Simulation summary

| compound | symmetry | system | functional | magnetization M [μB per atom] |
|---|---|---|---|---|
| Mo3ReS4Se4 | P3m1, no. 156 | pressurized to 4 GPa | r²SCAN | 0.01 |